Computed values

Crystal & Theory & Result \\
\hline
vapor-phase BH$_{3}$ addition to VOCl$_{3}$ producing VH(BH$_{2}$O)Cl$_{3}$ & ωB97X-D3(BJ) & q$_{Hirshfeld}$(V) in the product 0.41 e; q$_{Hirshfeld}$(B) in the product 0.25 e \\
vapor-phase SiH$_{4}$ addition to VOCl$_{3}$ producing VH(SiH$_{3}$O)Cl$_{3}$ & ωB97X-D3(BJ) & q$_{Hirshfeld}$(V) in the product 0.40 e; q$_{Hirshfeld}$(Si) in the product 0.43 e \\